rhombohedral Ta2VWRe4 in R-3m, spin-orbit: if heavy by Eliashberg theory (on r2SCAN's linear response, with PBEsol's spin-orbit correction) -> clean-limit coherence length (r2SCAN, with any SOC correction) 732 nm, λ⟨ω²⟩ 219 meV²
tetragonal Ta4MoC4 in I4/m, spin-orbit: if heavy by Eliashberg theory (on r2SCAN's linear response, with PBEsol's spin-orbit correction) -> clean-limit coherence length (r2SCAN, with any SOC correction) 864 nm, λ⟨ω²⟩ (r2SCAN, with any SOC correction) 667 meV²
tetragonal BaIrSi3 in I4mm, spin-orbit: if heavy by Eliashberg theory (on r2SCAN's linear response, with PBEsol's spin-orbit correction) -> clean-limit coherence length (r2SCAN, with any SOC correction) 352 nm, λ⟨ω²⟩ (r2SCAN, with any SOC correction) 296 meV²
tetragonal Hf2Zr2CuHg in P4/mmm, spin-orbit: if heavy by Eliashberg theory (on r2SCAN's linear response, with PBEsol's spin-orbit correction) -> clean-limit coherence length (r2SCAN, with any SOC correction) 645 nm, λ⟨ω²⟩ 85 meV²
rhombohedral CoMoTe4 in R3m, spin-orbit: if heavy by Eliashberg theory (on r2SCAN's linear response, with PBEsol's spin-orbit correction) -> clean-limit coherence length (r2SCAN, with any SOC correction) 82 nm, λ⟨ω²⟩ (r2SCAN, with any SOC correction) 140 meV²
cubic TiTaRu2 in Fm-3m, spin-orbit: if heavy by Eliashberg theory (on r2SCAN's linear response, with PBEsol's spin-orbit correction) -> clean-limit coherence length (r2SCAN, with any SOC correction) 53 nm, spread of the SC gap Δ(k) over the FS (r2SCAN, incl. any SOC correction) 59 %, λ⟨ω²⟩ (r2SCAN, with any SOC correction) 262 meV²
rhombohedral Ge2Te3 in R-3m, spin-orbit: if heavy by Eliashberg theory (on r2SCAN's linear response, with PBEsol's spin-orbit correction) -> clean-limit coherence length (r2SCAN, with any SOC correction) 62 nm, spread of the SC gap Δ(k) over the FS (r2SCAN, incl. any SOC correction) 18 %, λ⟨ω²⟩ (r2SCAN, with any SOC correction) 93 meV²
monoclinic niobium ditelluride in C2/m, spin-orbit: if heavy by Eliashberg theory (on r2SCAN's linear response, with PBEsol's spin-orbit correction) -> clean-limit coherence length (r2SCAN, with any SOC correction) 130 nm, λ⟨ω²⟩ (r2SCAN, with any SOC correction) 133 meV²
tetragonal ordered Hf0.2Ti0.8N in I4/m, spin-orbit: if heavy by Eliashberg theory (on r2SCAN's linear response, with PBEsol's spin-orbit correction) -> clean-limit coherence length (r2SCAN, with any SOC correction) 35 nm, spread of the SC gap Δ(k) over the FS (r2SCAN, incl. any SOC correction) 37 %, λ⟨ω²⟩ (r2SCAN, with any SOC correction) 1231 meV²
cubic LiScIrH6 in F-43m, spin-orbit: if heavy by Eliashberg theory (on r2SCAN's linear response, with PBEsol's spin-orbit correction) -> clean-limit coherence length (r2SCAN, with any SOC correction) 44 nm, spread of the SC gap Δ(k) over the FS (r2SCAN, incl. any SOC correction) 22 %, λ⟨ω²⟩ (r2SCAN, with any SOC correction) 3647 meV²
La3ThSi8 in P-4m2 by Eliashberg theory (on r2SCAN's linear response, with PBEsol's spin-orbit correction) -> clean-limit coherence length (r2SCAN, with any SOC correction) 168 nm, λ⟨ω²⟩ (r2SCAN, with any SOC correction) 399 meV², logarithmic moment ω_log of the Eliashberg spectral function at the r2SCAN level, after any spin-orbit correction 18.4 meV
tetragonal Ca2YTe3 in P4/nmm, spin-orbit: if heavy by Eliashberg theory (on r2SCAN's linear response, with PBEsol's spin-orbit correction) -> clean-limit coherence length (r2SCAN, with any SOC correction) 175 nm, spread of the SC gap Δ(k) over the FS (r2SCAN, incl. any SOC correction) 158 %, λ⟨ω²⟩ (r2SCAN, with any SOC correction) 58 meV²
hexagonal CoWTe4 in P63/mmc, spin-orbit: if heavy by Eliashberg theory (on r2SCAN's linear response, with PBEsol's spin-orbit correction) -> clean-limit coherence length (r2SCAN, with any SOC correction) 50 nm, spread of the SC gap Δ(k) over the FS (r2SCAN, incl. any SOC correction) 8 %, λ⟨ω²⟩ (r2SCAN, with any SOC correction) 143 meV²
PdTe2 in P-3m1 by Eliashberg theory (on r2SCAN's linear response, with PBEsol's spin-orbit correction) -> clean-limit coherence length (r2SCAN, with any SOC correction) 472 nm, λ⟨ω²⟩ (r2SCAN, with any SOC correction) 79 meV², logarithmic moment ω_log of the Eliashberg spectral function at the r2SCAN level, after any spin-orbit correction 9.8 meV
cubic AcPb3 in Pm-3m, spin-orbit: if heavy by Eliashberg theory (on r2SCAN's linear response, with PBEsol's spin-orbit correction) -> clean-limit coherence length (r2SCAN, with any SOC correction) 36 nm, spread of the SC gap Δ(k) over the FS (r2SCAN, incl. any SOC correction) 17 %, λ⟨ω²⟩ (r2SCAN, with any SOC correction) 61 meV²
WMoN in P-421m, spin-orbit: if heavy by Eliashberg theory (on r2SCAN's linear response, with PBEsol's spin-orbit correction) -> clean-limit coherence length (r2SCAN, with any SOC correction) 1034 nm, λ⟨ω²⟩ (r2SCAN, with any SOC correction) 424 meV²